Calculations on P42/nmc-phase ZrO2 whose cation sites are 9.38% Ca and whose O sites are 4.69% vacant, the vacancies compensating the dopant (0 GPa, Zr29Ca3O61 quasirandom supercell, single configuration) with DFT-LDA (remark: not checked against measurements) yield a smallest pseudocubic lattice constant of 5.053 Å, a second-longest pseudocubic lattice parameter of 5.070 Å and a length of the longest pseudocubic cell edge of 5.081 Å.

With DFT (r2SCAN), we obtain for the P21/c monoclinic phase of HfO2 with Sc dopants at 6.25% of cation sites and charge-neutralizing O vacancies at 1.56% of sites (lattice-matched to the polar phase's (111) plane under 0% biaxial strain, own minimum-energy orientation, cation disorder from a single Hf30Sc2O63 SQS) (remark: not checked against measurements) a smallest pseudocubic lattice constant of 5.059 Å, a second-longest pseudocubic lattice parameter of 5.173 Å and a length of the longest pseudocubic cell edge of 5.396 Å.

With DFT-LDA, we obtain for the P21/c monoclinic phase of HfO2 with La dopants at 18.8% of cation sites and charge-neutralizing O vacancies at 4.69% of sites (0 GPa, Hf26La6O61 quasirandom supercell, single configuration) (remark: not checked against measurements) a smallest pseudocubic lattice constant of 5.162 Å, a second-longest pseudocubic lattice parameter of 5.217 Å and a length of the longest pseudocubic cell edge of 5.286 Å.

Calculations on monoclinic (P21/c) Hf0.5Zr0.5O2 with Gd on 6.25% and Ga on 6.25% of cation sites and compensating vacancies on 3.12% of O sites (0 GPa, Hf14Zr14Gd2Ga2O62 quasirandom supercell, single configuration) with DFT-LDA (remark: not checked against measurements) yield a smallest pseudocubic lattice constant of 5.091 Å, a second-longest pseudocubic lattice parameter of 5.135 Å and a length of the longest pseudocubic cell edge of 5.247 Å.

With DFT-LDA, we obtain for P42/nmc-phase HfO2 whose cation sites are 6.25% Gd and whose O sites are 1.56% vacant, the vacancies compensating the dopant (lattice-matched to the polar phase's (111) plane under -2% biaxial strain, own minimum-energy orientation, cation disorder from a single Hf30Gd2O63 SQS) (remark: not checked against measurements; the tetragonal cell is distorted, and is tetragonal only on average) a smallest pseudocubic lattice constant of 5.027 Å, a second-longest pseudocubic lattice parameter of 5.043 Å and a length of the longest pseudocubic cell edge of 5.145 Å.

With DFT (r2SCAN), we obtain for antipolar orthorhombic (Pbca) ZrO2 with Y on 6.25% of the cation sites and compensating vacancies on 1.56% of the O sites (clamped to the polar phase's (111) plane at +3% biaxial strain, in its own lowest orientation, one quasi-random Zr30Y2O63 cell) (remark: not checked against measurements) a smallest pseudocubic lattice constant of 5.142 Å, a second-longest pseudocubic lattice parameter of 5.183 Å and a length of the longest pseudocubic cell edge of 5.333 Å.

Calculations on antipolar orthorhombic Hf0.5Zr0.5O2 (Pbca) with 6.25 cat.% Gd, 3.12 cat.% Ti and charge-compensating oxygen vacancies (1.56% of O sites) (0 GPa, Zr15Hf14Gd2TiO63 quasirandom supercell, single configuration) with r2SCAN+rVV10 (remark: not checked against measurements) yield a smallest pseudocubic lattice constant of 5.045 Å, a second-longest pseudocubic lattice parameter of 5.073 Å and a length of the longest pseudocubic cell edge of 5.254 Å.

Calculations on tetragonal (P42/nmc) HfO2 with Y on 6.25% of the cation sites, Si on 3.12% of the cation sites and compensating vacancies on 1.56% of the O sites (stress-free, one quasi-random Hf29Y2SiO63 cell) with r2SCAN+rVV10 (remark: not checked against measurements) yield a smallest pseudocubic lattice constant of 5.066 Å, a second-longest pseudocubic lattice parameter of 5.067 Å and a length of the longest pseudocubic cell edge of 5.140 Å.

With DFT-LDA, we obtain for Si-doped tetragonal HfO2 (P42/nmc) with 6.25% of the cation sites substituted (lattice-matched to the polar phase's (111) plane under 0% biaxial strain, own minimum-energy orientation, cation disorder from a single Hf30Si2O64 SQS) (remark: not checked against measurements; the tetragonal cell is distorted, and is tetragonal only on average) a smallest pseudocubic lattice constant of 5.007 Å, a second-longest pseudocubic lattice parameter of 5.024 Å and a length of the longest pseudocubic cell edge of 5.146 Å.

Calculations on tetragonal (P42/nmc) ZrO2 (clamped to the polar phase's (111) plane at -1% biaxial strain, in its own lowest orientation) with DFT-LDA (remark: not checked against measurements) yield a smallest pseudocubic lattice constant of 5.018 Å, a second-longest pseudocubic lattice parameter of 5.020 Å and a length of the longest pseudocubic cell edge of 5.117 Å.

With DFT (r2SCAN), we obtain for Hf0.5Zr0.5O2 in the antipolar Pbca phase with Mo substituting on 12.5% of cation sites and cation vacancies on 6.25% of cation sites compensating the charge (0 GPa, Zr14Hf12Mo4O64 quasirandom supercell, single configuration) (remark: not checked against measurements) a smallest pseudocubic lattice constant of 4.999 Å, a second-longest pseudocubic lattice parameter of 5.068 Å and a length of the longest pseudocubic cell edge of 5.242 Å.

With r2SCAN+rVV10, we obtain for Te-doped tetragonal HfO2 (P42/nmc) with 3.12% of the cation sites substituted (0 GPa, Hf31TeO64 quasirandom supercell, single configuration) (remark: not checked against measurements) a smallest pseudocubic lattice constant of 5.062 Å, a second-longest pseudocubic lattice parameter of 5.066 Å and a length of the longest pseudocubic cell edge of 5.194 Å.